* C12H14Cl2N2OSZn (P-1): r2SCAN+rVV10 magnitude of the O quadrupole coupling constant 10.4 MHz, highest pure quadrupole resonance frequency of oxygen 3.12 MHz, principal EFG component V_zz at the S site -20.8 ×10²¹ V/m², sulfur electric field gradient (EFG) asymmetry parameter 0.42, magnitude of the S quadrupole coupling constant 34.9 MHz, highest pure quadrupole resonance frequency of sulfur 18.0 MHz
* C₂₈H₃₄ (P-1): r2SCAN+rVV10 density of states effective mass for electrons 7.7 m₀, effective conduction band density of states (300 K) 5.4e+20 cm^-3, gap to the next-higher conduction band 0.49 eV, hole effective mass m_p* 5.0 m₀, hole DOS effective mass 6.3 m₀, valence-band effective DOS at 300 K 4e+20 cm^-3
* Pt₅InGe (P4/mmm): DFT-r2SCAN bulk modulus B_0 211 GPa
* Ca₂VIr₃ (P6₃/mmc): DFT-r2SCAN λ at the reflectance dip 410 nm, reflectivity at the dip 48 %
* K₂ErYTe₄ (P2/m): r2SCAN+rVV10 shifted to the HSE06 gap RI (λ = 589 nm, ⊥ ab plane) 2.57, n_b(589 nm) 2.86, real part of the refractive index for E ∥ a at 589 nm 2.86
* CuNi₂Te₄ (Fd-3m): DFT-r2SCAN 3d-projected electron count per Cu site in the occupied bands 9.7, centroid of the occupied Cu 3d PDOS (E_F = 0) -3.13 eV, 3d-projected electron count per Ni site in the occupied bands 8.8, centroid of the occupied Ni 3d PDOS (E_F = 0) -2.55 eV, 5s-projected electron count per Te site in the occupied bands 1.9, centroid of the occupied Te 5s PDOS (E_F = 0) -11.92 eV
* Mg₂PSe (Cmmm): DFT-r2SCAN average Bader charge of Mg 1.64 e, average Bader charge of P -1.59 e, average Bader charge of Se -1.70 e
* PrCo₂B₂ (I4/mmm): DFT-r2SCAN λ at the reflectance dip 400 nm, reflectivity at the dip 34 %